First-principles data

Hf2ZnN (P63/mmc, no. 194) (at p = 3 GPa) was studied in r2SCAN, where its min. optical phonon freq. at Γ (imag. as negative) equals 49.29 cm⁻¹.
Within PBEsol, BaLuPd2Ga2 (P-3m1, no. 164) is found to have a min. optical phonon freq. at Γ (imag. as negative) of 54.92 cm⁻¹, a phonon contribution to the basal-plane electrical resistivity at 300 K of 26.41 μΩ-cm, a phonon-limited resistivity along the c axis at 300 K of 72.54 μΩ-cm, an electron-phonon coupling constant λ of 0.490 and an electron MFP at 300 K of 4.553 nm.
Mo5PtAl2 (P-4m2, no. 115) was studied in SevenNet-0 (machine-learned potential), where its min. optical phonon freq. at Γ (imag. as negative) equals 75.24 cm⁻¹.
Within PBEsol, LiTlS (P3m1, no. 156) is found to have a min. optical phonon freq. at Γ (imag. as negative) of 108.4 cm⁻¹, a mean clamped-ion dielectric constant of 7.450 and a directionally averaged long-wavelength refractive index of 2.729.
SrLuAuSTe2 (Cmcm) was studied in PBEsol, where its min. optical phonon freq. at Γ (imag. as negative) equals 17.68 cm⁻¹.
antiperovskite La3InO (Pm-3m, no. 221) was studied in HSE06, where its min. optical phonon freq. at Γ (imag. as negative) equals 86.71 cm⁻¹.
Within PBEsol, layered LiMoO2 (R-3m) (at 4 GPa) is found to have a min. optical phonon freq. at Γ (imag. as negative) of 283.0 cm⁻¹.
L21 MnPd2In ((001) in-plane biaxial strain of -1.5%) was studied in r2SCAN, where its min. optical phonon freq. at Γ (imag. as negative) equals 105.6 cm⁻¹.
Within PBEsol, Mo2Ru2CN (Imm2, no. 44) is found to have a min. optical phonon freq. at Γ (imag. as negative) of -30.18 cm⁻¹.
HfSeTe (P3m1) was studied in rVV10, where its min. optical phonon freq. at Γ (imag. as negative) equals 17.26 cm⁻¹.
BiPO4 (Cmcm, no. 63) was studied in r2SCAN+D4, where its min. optical phonon freq. at Γ (imag. as negative) equals -37.26 cm⁻¹, its mean clamped-ion dielectric constant equals 3.953 and its directionally averaged long-wavelength refractive index equals 1.988.
Within r2SCAN, B3PSb2 (P3m1) is found to have a min. optical phonon freq. at Γ (imag. as negative) of 62.23 cm⁻¹.